r2SCAN+U gives a (10-11) slab of Sr3LaAgMn2O9 [P321, #150] (remark: may be polar) a specific surface energy of 1.19 J/m^2.
r2SCAN meta-GGA predicts that a (21-30) slab of boron arsenide (BAs) [P6_3mc, #186] has a specific surface energy of 1.54 J/m^2.